Task: estimate the PBEsol on r2SCAN+rVV10 geometries result for a free-standing (-111) film of 6 cation layers cut from monoclinic (P21/c) Hf0.5Zr0.5O2 (Hf and Zr in alternate planes, 2×1 cell, bare, doped with 1 Si for Hf per 88 Å² cell, dopants in the second cation layer) (remark: not checked against measurements).
Answer: Si solution energy E_sol (α-cristobalite as source, monoclinic HfO2 as by-product) 2.068 eV per Si and change in vacuum-level offset upon doping (face nearer the dopants minus far face) -0.15 eV